{"formula": "TiSTe", "sg": "P-6m2", "case": "on the lattice of MoSTe", "xc": "HISS", "remark": "doubtful", "maximum atom-resolved spin moment [μB]": 0.913}
{"formula": "RbCO3", "sg": "R-3c", "xc": "LDA", "remark": "doubtful: it relaxed to a cell whose proportions differ from the given one's by over 8%", "lowest zone-centre optic mode frequency (negative when imaginary) [cm^-1]": -33.41}
{"formula": "Zn3HgSe2Te2", "sg": "Pm, #6", "xc": "r2SCAN+SOC", "remark": "doubtful: it includes the strain energy of another functional's geometry", "formation energy from the elements [eV atom⁻¹]": -0.56}
{"formula": "CuIr3", "sg": "Cmmm", "xc": "r²SCAN", "N(E) within ~0.4 eV of E_F [states/eV per atom]": 1.268, "max. Γ phonon freq. (computed cell) [cm^-1]": 216.4}
{"formula": "Zn3Cd3S2Te4", "sg": "Cm, #8", "case": "(001) plane strained biaxially by +1%", "xc": "PET-OMAD-S (machine-learned potential)", "remark": "without LO-TO splitting", "ω_max(Γ) [cm^-1]": 272}
{"formula": "SrHN", "sg": "Cmcm, #63", "xc": "EV93", "conduction-band effective mass [mₑ]": 0.38}
{"formula": "IrMo", "sg": "P4/mmm, #123", "xc": "r²SCAN", "remark": "without LO-TO splitting", "ω_max(Γ) [cm^-1]": 164}
{"formula": "Ga3ZnPt2Mg3", "sg": "P-62m, #189", "xc": "r²SCAN", "average volume per atom [Å³ per atom]": 16.2}
{"formula": "ordered GaSe0.5S0.5", "sg": "P3m1, #156", "case": "uniaxial [1-100] strain of +0.5%", "xc": "rVV10", "strain energy [meV atom⁻¹]": 0.159, "stress along the uniaxial loading direction (positive for tension) [GPa]": 0.424}
{"formula": "Sn2BaTl2Te4", "sg": "C2/m, #12", "case": "+3% [010] uniaxial strain, lateral dimensions fixed", "xc": "PBEsol", "strain energy [meV atom⁻¹]": 4.785, "stress along the uniaxial loading direction (positive for tension) [GPa]": 1.429}
{"formula": "CuNiSr2Sb2", "sg": "P-6m2, #187", "case": "(0001) plane strained biaxially by -1.2%", "xc": "r²SCAN", "lowest zone-centre optic mode frequency (negative when imaginary) [cm^-1]": 63.08}
{"formula": "CrCl3", "sg": "R-3c, #167", "case": "constrained to the MoCl3 lattice", "xc": "r²SCAN", "lowest zone-centre optic mode frequency (negative when imaginary) [cm^-1]": 107.8}
{"formula": "ZrHf2GeO8", "sg": "I-4, #82", "xc": "PBEsol0", "lowest zone-centre optic mode frequency (negative when imaginary) [cm^-1]": 113.2}
{"formula": "Ti3PtTa2", "sg": "R-3m, #166", "xc": "EAM (force field)", "remark": "without LO-TO splitting", "ω_max(Γ) [cm^-1]": 434}
{"formula": "ordered In0.25Al0.75As", "sg": "Pmm2, #25", "case": "constrained to the InAl3P4 lattice", "xc": "r2SCAN+D3(BJ)-ATM", "remark": "without LO-TO splitting", "ω_max(Γ) [cm^-1]": 428}
{"formula": "SiTe", "sg": "Cmc21, #36", "case": "(010) plane strained biaxially by -2%", "xc": "rev-vdW-DF2", "strain energy [meV atom⁻¹]": 6.314, "average in-plane normal stress (+ tensile, − compressive) [GPa]": -1.838}
{"formula": "1T-HfS2", "sg": "P-3m1", "case": "+1.5% biaxial strain in the (0001) plane", "xc": "PBEsol on HSE06 bands+SOC", "electron mobility averaged over all directions at room temperature [cm2/V·s]": 20.63, "directionally averaged electron mobility in the plane of the applied strain at room temperature [cm2/V·s]": 27.53, "300 K electron mobility, perpendicular to the plane of strain [cm2/V·s]": 6.819, "directionally averaged hole mobility at room temperature [cm2/V·s]": 20.21, "average hole drift mobility in the plane of strain at room temperature [cm2/V·s]": 8.431, "p-type carrier mobility at room temperature, perpendicular to the plane of applied strain [cm2/V·s]": 43.77}
{"formula": "Sn3GeO8", "sg": "P-4m2", "case": "+2% biaxial strain in the (110) plane, other dimensions held", "xc": "GW (G0W0@r2SCAN)", "theoretical E_g (direct) [eV]": 3.177}
{"formula": "RuTiK2C6", "sg": "Fm-3m, #225", "xc": "OFR2", "average volume per atom [Å³ per atom]": 13.7}
{"formula": "InPd3", "sg": "Pm-3m, #221", "xc": "PBEsol+SOC", "N(E) within ~0.2 eV of E_F [states/eV per atom]": 0.810}
{"formula": "CuAgSr2As2", "sg": "P-6m2, #187", "xc": "PBEsol", "bulk elastic modulus [GPa]": 59}
{"formula": "NiCoP", "sg": "P4/nmm, #129", "xc": "r²SCAN", "N(E) within ~0.2 eV of E_F [states/eV per atom]": 0.236}
{"formula": "AgCa2O6I", "sg": "R3, #146", "xc": "GW (G0W0@HSE06)", "theoretical energy band gap [eV]": 4.02}
{"formula": "W3VCN3", "sg": "Amm2, #38", "xc": "r²SCAN", "formation energy from the elements [eV atom⁻¹]": -0.51}
{"formula": "Ni3O8", "sg": "R-3", "xc": "HSE06", "remark": "not the ground state", "theoretical energy band gap [eV]": 0.00}
{"formula": "Al2In2N3P", "sg": "Cm, #8", "case": "uniaxial [001] strain of +1.5%", "xc": "BEEF-vdW", "strain energy [meV atom⁻¹]": 1.661, "stress along the uniaxial loading direction (positive for tension) [GPa]": 2.359}
{"formula": "Al4Ru2Ti3Sc3", "sg": "I4/mmm, #139", "xc": "vdW-DF-cx", "remark": "doubtful: it includes the strain energy of another functional's geometry", "Sc3RuAl2–Ti3RuAl2 mixing energy (P4/mmm endmembers as reference) [meV atom⁻¹]": 14.91}
{"formula": "Cd3AsClI2", "sg": "Pm, #6", "xc": "HSE06", "theoretical energy band gap [eV]": 1.59}
{"formula": "ordered MgSe0.25Te0.75", "sg": "I-42m, #121", "case": "(001) plane strained biaxially by +0.8%", "xc": "r²SCAN", "average volume per atom [Å³ per atom]": 31.9}
{"formula": "SnNb2Zr2Ge", "sg": "Cmcm, #63", "xc": "PBEsol", "bulk elastic modulus [GPa]": 144}
{"formula": "CaSr3S4", "sg": "P4/mmm", "xc": "PET-OMat-S (machine-learned potential)", "lowest zone-centre optic mode frequency (negative when imaginary) [cm^-1]": 63.21, "lattice thermal conductivity (κ_xx + κ_yy + κ_zz)/3 at room temperature [W m-1 K-1]": 7.006, "lattice contribution to the thermal conductivity normal to the c axis at room temperature [W m-1 K-1]": 7.388, "c-axis phonon thermal conductivity κ_ph at room temperature [W m-1 K-1]": 6.242, "mean phonon thermal conductivity κ_ph at room temperature, excluding phonon-isotope scattering [W m-1 K-1]": 7.052}
{"formula": "AlTa5", "sg": "Cmmm, #65", "xc": "PBEsol", "average volume per atom [Å³ per atom]": 17.3}